HSE12s gives the (110) surface plane of Co-Pt compound Co2Pt3 (#139) (7.6 Å film) a calculated band gap of 0.00 eV.

HSE06 gives the (10-10) surface plane of RbLi2SbBr6 (#148) (7.9 Å film) a calculated band gap of 2.56 eV.

HISS predicts that the (11-20) surface plane of CdInAsS (#160) (6.3 Å film) has a calculated band gap of 2.20 eV.

HISS+SOC predicts that a (010)-oriented slab of lithium metaplumbate (Li2PbO3) (about 14 Å thick, with Zr for the outermost Pb) has a calculated band gap of 2.60 eV.